First-principles data

Boltzmann equation in r²SCAN predicts that GaCdCuS3 in Cm has a r2SCAN coherence fraction κC/(κP + κC) at 300 K of 2.00 %, a ratio of κL in the most conductive direction to that in the least conductive at 300 K (Boltzmann transport, r²SCAN) of 1.35, a lattice thermal conductivity along the least conductive direction at 300 K (BTE, r2SCAN) of 5.36 W/m·K, a mean phonon Γ/ω (r2SCAN, 300 K) of 2.4 % and an orientation-averaged phonon thermal conductivity at 300 K from r²SCAN Boltzmann transport calculations of 6.22 W/m·K. Boltzmann equation in r²SCAN predicts that Al4CON2 in I-42m has a r2SCAN coherence fraction κC/(κP + κC) at 300 K of 0.00 %, a ratio of κL in the most conductive direction to that in the least conductive at 300 K (Boltzmann transport, r²SCAN) of 1.01, a lattice thermal conductivity along the least conductive direction at 300 K (BTE, r2SCAN) of 88.34 W/m·K, a mean phonon Γ/ω (r2SCAN, 300 K) of 0.3 % and an orientation-averaged phonon thermal conductivity at 300 K from r²SCAN Boltzmann transport calculations of 88.55 W/m·K. Boltzmann equation in r²SCAN predicts that DyTaO4 in P2/c has a r2SCAN coherence fraction κC/(κP + κC) at 300 K of 4.00 %, a ratio of κL in the most conductive direction to that in the least conductive at 300 K (Boltzmann transport, r²SCAN) of 1.74, a lattice thermal conductivity along the least conductive direction at 300 K (BTE, r2SCAN) of 5.10 W/m·K, a mean phonon Γ/ω (r2SCAN, 300 K) of 1.9 % and an orientation-averaged phonon thermal conductivity at 300 K from r²SCAN Boltzmann transport calculations of 7.10 W/m·K. Boltzmann equation in r²SCAN gives Cs4Hg3Zn3Ge2Se12 in C2/c a r2SCAN coherence fraction κC/(κP + κC) at 300 K of 43 %, a ratio of κL in the most conductive direction to that in the least conductive at 300 K (Boltzmann transport, r²SCAN) of 1.50, a lattice thermal conductivity along the least conductive direction at 300 K (BTE, r2SCAN) of 0.22 W/m·K, a mean phonon Γ/ω (r2SCAN, 300 K) of 6.4 % and an orientation-averaged phonon thermal conductivity at 300 K from r²SCAN Boltzmann transport calculations of 0.30 W/m·K. Boltzmann equation in r²SCAN predicts that AlHg2KTe4 in I222 has a r2SCAN coherence fraction κC/(κP + κC) at 300 K of 17 %, a ratio of κL in the most conductive direction to that in the least conductive at 300 K (Boltzmann transport, r²SCAN) of 3.41, a lattice thermal conductivity along the least conductive direction at 300 K (BTE, r2SCAN) of 0.19 W/m·K, a mean phonon Γ/ω (r2SCAN, 300 K) of 5.9 % and an orientation-averaged phonon thermal conductivity at 300 K from r²SCAN Boltzmann transport calculations of 0.35 W/m·K. Boltzmann equation in r²SCAN gives Ca3N2 in R-3c a r2SCAN coherence fraction κC/(κP + κC) at 300 K of 6.00 %, a ratio of κL in the most conductive direction to that in the least conductive at 300 K (Boltzmann transport, r²SCAN) of 1.18, a lattice thermal conductivity along the least conductive direction at 300 K (BTE, r2SCAN) of 6.96 W/m·K, a mean phonon Γ/ω (r2SCAN, 300 K) of 1.9 % and an orientation-averaged phonon thermal conductivity at 300 K from r²SCAN Boltzmann transport calculations of 7.38 W/m·K.